First-principles data

Neutral Co on the Au site (CoAu) (next to 7 Al) in CoAu₃Al₆ (No. 156) (40 atoms per supercell, pure elements as reference) was studied in OFR2 (remark: doubtful: it includes the strain energy of another functional's geometry), where its E_form equals -0.7 eV.

Within DFT-r2SCAN, a neutral Ga vacancy in Zr3GaO (Cmcm) (30-atom cell, from the pure elements) is found to have an E_form of 3.1 eV.

Within DFT-HSE06, Sc₅SeS₅ (No. 2) is found to have a calculated Eg of 0.0 eV.

Within HSE12s, GaAlS3 (R32) is found to have a calculated largest gap near EF of 2.319 eV and a calculated HOMO-LUMO energy gap ΔEHL of 2.319 eV.

Within DFT-r2SCAN, a neutral H monovacancy (VH) (2-fold site) in BaCa₂Ti₂H₁₄ (No. 139) (supercell size: 38 atoms) (remark: doubtful) is found to have a calculated largest gap near EF of 1.064 eV.

Mg₂MnIBr₅ (No. 8) was studied in DD-RSH-CAM, where its calculated Eg equals 5.9 eV.

Within PBEsol+DMFT, RuNi₈(110) surface (No. 139) (film 10.5 angstroms in thickness) is found to have a maximum long-time d-shell magnetic moment in the paramagnetic phase of 0.445 μ_B, a largest equal-time local magnetic moment of any d shell of 1.576 μ_B and a quasiparticle mass enhancement factor m*/mb of 2.110.

Li₂CaAg₂P₂(10-11) surface (No. 166) (film 10.9 angstroms in thickness) was studied in DFT-r2SCAN, where its average nearest-neighbor distance equals 2.548 Å, its film thickness (nucleus to nucleus) equals 10.07 Å and its min. internuclear distance equals 2.425 Å.

Within optPBE-vdW, double perovskite calcium orthotellurate is found to have a calculated largest gap near EF of 3.804 eV and a calculated HOMO-LUMO energy gap ΔEHL of 3.804 eV.

Within HISS, MgLaPd₂Al(100) surface (No. 129) (film 6.4 angstroms in thickness) is found to have a workfunction of 3.5 eV.

Within rev-vdW-DF2, Y₃Au₂Ag₃(10-10) surface (No. 189) (film 19.1 angstroms in thickness) (remark: doubtful: it includes the strain energy of another functional's geometry) is found to have a surface formation energy of 1.5 J/m2.

Fe₄Zn₃(001) surface (No. 139) (film 10.0 angstroms in thickness) was studied in PBEsol+DMFT, where its maximum long-time d-shell magnetic moment in the paramagnetic phase equals 1.514 μ_B, its largest equal-time local magnetic moment of any d shell equals 2.188 μ_B and its quasiparticle mass enhancement factor m*/mb equals 3.133.

Neutral interstitial Bi (Biᵢ) in Ca₅Bi₃O₁₂ (No. 189) (supercell size: 40 atoms) was studied in DFT-r2SCAN, where its density of states N(E) averaged over approximately EF ± 0.4 eV equals 0.154 states/eV per atom.

MgV₂Rh₃(110) surface (No. 123) (film 8.0 angstroms in thickness) was studied in r²SCAN+rVV10, where its workfunction equals 4.6 eV.

An In dopant on a Ti site (InTi) in L12 TiIr₃ (No. 221) (on 1 of 8 sublattice sites) was studied in mBEEF, where its ΔE_sub equals 3.8 eV.

Within DFT-r2SCAN, neutral interstitial Cs (Csᵢ) in Cs₃MnI₅ (No. 140) (supercell size: 36 atoms) is found to have a net spin magnetic moment per cell of 19 μ_B and a largest local magnetic moment (spin contribution) of 4.444 μ_B.

MnAl₃ (No. 69) was studied in PBEsol+DMFT, where its maximum long-time d-shell magnetic moment in the paramagnetic phase equals 1.734 μ_B and its largest equal-time local magnetic moment of any d shell equals 2.425 μ_B.

Within DFT-HSE06, CaSnTeO₆(11-20) surface (No. 149) (film 10.6 angstroms in thickness) is found to have an average nearest-neighbor distance of 1.947 Å, a film thickness (nucleus to nucleus) of 9.928 Å and a min. internuclear distance of 1.809 Å.

Within DFT-HSE06, a H dopant on an O site (HO) (site 1 of 2) in MgAl₂TiO₆ (No. 146) (on 1 of 24 sublattice sites) is found to have a calculated largest gap near EF of 3.108 eV, a calculated HOMO-LUMO energy gap ΔEHL of 2.134 eV, a net spin magnetic moment per cell of 1 μ_B and a largest local magnetic moment (spin contribution) of 0.725 μ_B.

Mg₇In₂(10-11) surface (No. 162) (film 8.1 angstroms in thickness) was studied in SevenNet-0 (machine-learned potential), where its surface formation energy equals 0.5 J/m2.

A Pd dopant on a Pt site (PdPt) (9-fold site) in HfPtAl (No. 190) (on 1 of 12 sublattice sites) was studied in OFR2, where its density of states N(E) averaged over approximately EF ± 0.4 eV equals 0.392 states/eV per atom.

Within r²SCAN+rVV10, a nanosheet of InSiTe₃ is found to have an ionization energy of 5.5 eV.

Within DFT-r2SCAN, Mg₃La₄Y(110) surface (No. 123) (film 13.6 angstroms in thickness) is found to have an average nearest-neighbor distance of 3.388 Å, a film thickness (nucleus to nucleus) of 11.21 Å and a min. internuclear distance of 3.342 Å.

Within TASK, CsTlK₂S₂ (No. 31) is found to have a strong-absorption edge at α = 10 × 10⁴ cm⁻¹ of 3.833 eV, a reflectance R at λ = 589 nm of 11.44 %, a n at 589 nm of 2.022, an imaginary refractive index (589 nm) of 0.000, a n at 193 nm of 1.661 and an imaginary refractive index (193 nm) of 0.764.

Within r²SCAN+SOC, TaMoSi(10-10) surface (No. 189) (film 11.9 angstroms in thickness) (remark: doubtful: it includes the strain energy of another functional's geometry) is found to have a surface formation energy of 2.9 J/m2.

An In dopant on a Pd site (InPd) (site 1 of 3) in Co₄Pd₃Ni₃ (No. 156) (In doping level: 8.33%) was studied in DFT-PBEsol, where its lattice constant a equals 2.591 Å, its c-axis lattice parameter equals 20.63 Å, its average of the 12 shortest interatomic distances from the doping site equals 2.643 Å and its change in average atomic volume equals 0.985 %.

Within DFT (LDA), the (110) surface of TiAgAl2 (P4mm) (4.2 Å film) is found to have a workfunction of 4.2 eV.

Na₄InBr₅(001) surface (No. 87) (film 12.2 angstroms in thickness) was studied in DFT-HSE06, where its ionization energy equals 5.6 eV.

Within vdW-DF2, Tc₂P₃(100) surface (No. 12) (film 5.1 angstroms in thickness) (remark: doubtful: it includes the strain energy of another functional's geometry) is found to have a surface formation energy of 0.7 J/m2.

Within DFT-HSE06, V₂CoNi₂Si₄(100) surface (No. 107) (film 3.8 angstroms in thickness) is found to have a workfunction of 4.5 eV.

Within DFT-r2SCAN, Ba₂Cu₃NiP₈ (No. 115) is found to have a density of states N(E) averaged over approximately EF ± 0.4 eV of 0.175 states/eV per atom and a ΔE_mix vs. I4/mmm BaNi₂P₄ and I4/mmm BaCu₂P₄ of -18.84 meV per atom.

Within MEAM (force field), MnFe₂Ni (No. 156) is found to have a bulk modulus of 167 GPa.